Calculated properties

1. Cu2HgSiSe3S (Cm, No. 8), temperature: 300: Boltzmann equation in the hybrid HSE06 average lattice thermal conductivity at room temperature from the Boltzmann transport equation (HSE06) 1.44 W m-1 K-1, lattice contribution to the thermal conductivity at room temperature, minimized over direction (Boltzmann equation, HSE06 hybrid functional) 1.24 W m-1 K-1, κ_L,max/κ_L,min at room temperature (HSE06, BTE) 1.26, average phonon linewidth as a percentage of frequency at room temperature from a BTE calculation at the HSE06 level 4.34 %, off-diagonal share of the lattice thermal conductivity at room temperature in an HSE06 BTE calculation 7.08 %
2. MgHg4Te5 (I-4, No. 82), temperature: 300: Boltzmann equation in the hybrid HSE06 average lattice thermal conductivity at room temperature from the Boltzmann transport equation (HSE06) 0.99 W m-1 K-1, HSE06 lattice thermal conductivity along the least conductive direction at room temperature 0.96 W m-1 K-1, κ_L,max/κ_L,min at room temperature (HSE06, BTE) 1.05, average phonon linewidth as a percentage of frequency at room temperature from a BTE calculation at the HSE06 level 6.61 %, off-diagonal share of the lattice thermal conductivity at room temperature in an HSE06 BTE calculation 8.89 %
3. Ga5As3Se3 (Cm), temperature: 300, grain: 20: Boltzmann equation in the hybrid HSE06 average lattice thermal conductivity at room temperature from the Boltzmann transport equation (HSE06) 10.38 W m-1 K-1, lattice contribution to the thermal conductivity at room temperature, minimized over direction (Boltzmann equation, HSE06 hybrid functional) 9.29 W m-1 K-1, κ_L,max/κ_L,min at room temperature (HSE06, BTE) 1.24, average phonon linewidth as a percentage of frequency at room temperature from a BTE calculation at the HSE06 level 0.60 %, off-diagonal share of the lattice thermal conductivity at room temperature in an HSE06 BTE calculation 1.00 %, κ_l,avg (HSE06, T = 300 K, grain size 20 nm) 2.17 W m-1 K-1
4. SrCu2O2 (I41/amd, No. 141), temperature: 300: Boltzmann equation in the hybrid HSE06 average lattice thermal conductivity at room temperature from the Boltzmann transport equation (HSE06) 2.28 W m-1 K-1, lattice contribution to the thermal conductivity at room temperature, minimized over direction (Boltzmann equation, HSE06 hybrid functional) 2.20 W m-1 K-1, κ_L,max/κ_L,min at room temperature (HSE06, BTE) 1.11, average phonon linewidth as a percentage of frequency at room temperature from a BTE calculation at the HSE06 level 7.50 %, off-diagonal share of the lattice thermal conductivity at room temperature in an HSE06 BTE calculation 15.48 %
5. Cu2CdSiSeS3 (Cm), temperature: 300: Boltzmann equation in the hybrid HSE06 average lattice thermal conductivity at room temperature from the Boltzmann transport equation (HSE06) 3.94 W m-1 K-1, lattice contribution to the thermal conductivity at room temperature, minimized over direction (Boltzmann equation, HSE06 hybrid functional) 3.11 W m-1 K-1, κ_L,max/κ_L,min at room temperature (HSE06, BTE) 1.45, average phonon linewidth as a percentage of frequency at room temperature from a BTE calculation at the HSE06 level 3.40 %
6. KLi2P (Pmmn, No. 59), temperature: 300: Boltzmann equation in the hybrid HSE06 average lattice thermal conductivity at room temperature from the Boltzmann transport equation (HSE06) 2.91 W m-1 K-1, lattice contribution to the thermal conductivity at room temperature, minimized over direction (Boltzmann equation, HSE06 hybrid functional) 1.59 W m-1 K-1, κ_L,max/κ_L,min at room temperature (HSE06, BTE) 2.92, average phonon linewidth as a percentage of frequency at room temperature from a BTE calculation at the HSE06 level 2.60 %, off-diagonal share of the lattice thermal conductivity at room temperature in an HSE06 BTE calculation 5.00 %
7. La2ZnPdO6 (P21/c), temperature: 300: Boltzmann equation in the hybrid HSE06 average lattice thermal conductivity at room temperature from the Boltzmann transport equation (HSE06) 3.89 W m-1 K-1, lattice contribution to the thermal conductivity at room temperature, minimized over direction (Boltzmann equation, HSE06 hybrid functional) 3.27 W m-1 K-1, κ_L,max/κ_L,min at room temperature (HSE06, BTE) 1.34, average phonon linewidth as a percentage of frequency at room temperature from a BTE calculation at the HSE06 level 2.84 %, off-diagonal share of the lattice thermal conductivity at room temperature in an HSE06 BTE calculation 11.75 %
8. ZnAlON (P3m1, No. 156), temperature: 300: Boltzmann equation in the hybrid HSE06 average lattice thermal conductivity at room temperature from the Boltzmann transport equation (HSE06) 59.72 W m-1 K-1, lattice contribution to the thermal conductivity at room temperature, minimized over direction (Boltzmann equation, HSE06 hybrid functional) 47.21 W m-1 K-1, κ_L,max/κ_L,min at room temperature (HSE06, BTE) 1.40, average phonon linewidth as a percentage of frequency at room temperature from a BTE calculation at the HSE06 level 0.54 %, off-diagonal share of the lattice thermal conductivity at room temperature in an HSE06 BTE calculation 0.11 %